Task: estimate the PBE+D3(BJ) result for Al2Bi2Te3 (R-3m).
Answer: formation enthalpy -0.2 eV/atom

Q: What does SevenNet-0 (machine-learned potential) give for tetragonal CaPd2Ge2 (I4/mmm, no. 139)?
A: The formation enthalpy is -0.7 eV/atom.

Q: What does PET-MAD-S 1.6 (machine-learned potential) give for orthorhombic InB3N4 (Pmm2, no. 25) (remark: doubtful: it includes the strain energy of another functional's geometry)?
A: The formation enthalpy is -0.2 eV/atom.

Q: What does r²SCAN+D3(BJ)-ATM give for cubic Sb2Sn2O7 (Fd-3m, no. 227)?
A: The formation enthalpy is -1.5 eV/atom.